First-principles data

formula & system & functional & highest harmonic vibrational frequency [1/cm] \\
\hline
aqueous-phase [MoF$_3$(OH)$_2$(H$_2$O)]− & distorted octahedral, triplet & B3LYP-D4/C-PCM with no outer waters & 3822 \\
aqueous [SnF6]²⁻ & octahedral, singlet & B3LYP-D4/C-PCM with no outer waters & 528 \\
[Cd(H$_2$O$_2$)(OH)$_2$(H$_2$O)$_2$] (solvent: water) & distorted square pyramidal, singlet, ligand bound by 1 OH, protonated at O and coordinated O; ligand, in any protonation state: peroxide & B3LYP-D4/C-PCM with no outer waters & 3831 \\
[Co(C$_4$H$_5$NO$_4$)(H$_2$O)$_3$] (solvent: water) & octahedral, quartet, ligand bound by 1 amine N and 2 carboxyl O; ligand, in any protonation state: iminodiacetate & B3LYP-D4/C-PCM with no outer waters & 3831 \\
[SiO(H$_2$SiO$_4$)(OH)$_2$]²⁻(aq) & tetrahedral, singlet, ligand bound by 1 O, protonated at O ×2; ligand, in any protonation state: silicate & B3LYP-D4/C-PCM with no outer waters & 3822 \\
[VO(OH)$_3$] (solvent: water) & tetrahedral, S = 0 & B3LYP-D4/C-PCM with no outer waters & 3763 \\
aqueous [Fe(C2H4O7P2)(H2O)4]²⁻ & octahedral, quintet, ligand bound by 2 phosphoryl O, protonated at alcohol O; ligand, in any protonation state: 1-hydroxyethane-1,1-diphosphonate & B3LYP-D4/C-PCM with no outer waters & 3837 \\
Cd(H$_3$SiO$_4$)(H$_2$O)$_5$⁺ (aq) & octahedral, singlet, ligand bound by 1 O, protonated at O ×3; ligand, in any protonation state: silicate & B3LYP-D4/C-PCM with no outer waters & 3830 \\
aqueous [Te(C3H2O4)(OH)5]⁻ & octahedral, singlet, ligand bound by 1 carboxyl O; ligand, in any protonation state: malonate & B3LYP-D4/C-PCM with no outer waters & 3734 \\
Cu(C$_4$H$_{13}$N$_3$)(H$_2$O)⁺ (aq) & roughly tetrahedral, singlet, ligand bound by 3 amine N; ligand, in any protonation state: diethylenetriamine & B3LYP-D4/C-PCM with no outer waters & 3840 \\
[RuO$_3$(OH)$_2$]²⁻(aq) & trigonal bipyramidal, triplet & B3LYP-D4/C-PCM with no outer waters & 3791 \\
[HfF$_2$(OH)$_2$(H$_2$O)$_2$] (solvent: water) & distorted octahedral coordination, spin singlet & B3LYP-D4/C-PCM with no outer waters & 3853 \\
aqueous [Ru(NH3)2(H2O)4]²⁺ & octahedral, singlet & B3LYP-D4/C-PCM with no outer waters & 3812 \\
[Si(C$_3$H$_5$O$_3$)(OH)$_3$] (solvent: water) & tetrahedral, singlet, ligand bound by 1 alcohol O, protonated at carboxyl O; ligand, in any protonation state: L-lactate & B3LYP-D4/C-PCM with no outer waters & 3815 \\
aqueous [Ag(C2H7NO)(H2O)]⁺ & distorted T-shaped, singlet, ligand bound by 1 alcohol OH and 1 amine N, protonated at coordinated alcohol O; ligand, in any protonation state: ethanolamine & B3LYP-D4/C-PCM with no outer waters & 3817 \\
[Ru(HO$_2$)(OH)(H$_2$O)$_4$]²⁺ in aqueous solution & octahedral, triplet, ligand bound by 1 O, protonated at O; ligand, in any protonation state: peroxide & B3LYP-D4/C-PCM with no outer waters & 3784 \\